Within r2SCAN+rVV10, CdIn2SiAs4 in I-42m, #121 is found to have a crystallographic density D_x of 5.38 g/cc, a formation energy with respect to competing phases of 4 meV atom⁻¹ and a cohesive energy of the solid of 3.23 eV atom⁻¹.